Calculated properties

Within HSE06 on r2SCAN geometries, an In atom (bonded to 5 O; 3.97 Å from the defect) at an O vacancy (charge +2; the missing O was bonded to 2 Ga and 1 Zn; nearest metals Zn at 2.3 Å, Ga at 2.5 Å, Ga at 2.7 Å, In at 3.3 Å and Ga at 3.8 Å) in InGaZnO4 (amorphous, low density, 5.24 g/cm³) (remark: such values missed their lab check, which had only other elements; a learned potential made the glass; includes a lasting rearrangement of the glass) is found to have a ¹¹⁵In quadrupolar coupling constant C_Q of 165 MHz.